Computed values

Crystal & Symmetry & Functional & Remark & BaScAgSe$_{3}$–BaScAgTe$_{3}$ mixing energy (Cmcm endmembers as reference) [meV per atom] \\
\hline
BaScAgTe2Se & Cmcm & hybrid DFT (HSE06) & doubtful: it includes the strain energy of another functional's geometry & 3.652 \\